Simulation summary

* Ni6MgLa12 (Im-3, no. 204): r²SCAN+rVV10 density 6.44 g/cm³, energy above competing phases -8 meV/atom, cohesive energy 4.52 eV/atom, states at Fermi level 0.95 per eV per atom
* TbSeBr (Pmmn): HSE06 (remark: 4f levels left out) calculated band gap 3.16 eV
* Hg2CdSe3 (Cc): r²SCANh formation energy -0.46 eV per atom
* BaNi2Ge2 (I4/mmm): r2SCAN formation energy -0.49 eV per atom
* AlCo3Lu2 (R-3m, no. 166): r2SCAN volume 15.7 Å³ per atom
* BiPbO2Cl (Cmcm, no. 63): DD-r²SCANH with spin-orbit coupling excess of the least direct gap over the band gap by DD-r2SCANH 0.00 eV
* CuYS2 (P3m1, no. 156): HSE06 calculated least direct gap 3.04 eV, calculated band gap with spin-orbit coupling 2.34 eV
* ScV2Ga4 (I4/mmm): r2SCAN volume 15.7 Å³ per atom
* (010) IrU surface (Cmcm, no. 63): RPBE adsorption energy of S by RPBE -1.692 eV
* OsEuNaH6 (F-43m, no. 216): r2SCAN formation energy -0.43 eV per atom
* (112) SnVZr surface (I4/mmm, no. 139): r2SCAN work function 4.32 eV
* Mg2Ir5BeB2 (P4/mbm): r2SCAN density 14.16 g/cm³, energy above competing phases -41 meV/atom, cohesive energy 6.07 eV/atom, states at Fermi level 0.35 per eV per atom
* ZnCd7Cu16Si8S32 (Cm, no. 8), gap: HSE06, wavelength: 589, thickness: 500: r²SCAN with independent particles and HSE06's gap, at 589 nm refractive index at 589 nm, if that lies below the direct gap 2.60, birefringence at 589 nm, if that lies below the direct gap 0.063
* Ba3Ga2O6 (I4/mmm): HSE06 net magnetic moment 0.00 μB per atom
* Sc3SbTe2 (Immm): r2SCAN (remark: 100% if the elements aren't told apart) share of the equilibrium shape on its main form of face 67 %
* CuAlTe2 (I-42d): an optimally tuned hybrid (PBE-based) tuned share of exact exchange at short range 25.6 %, spread of the Wannier function that it's tuned on 5.69 Å²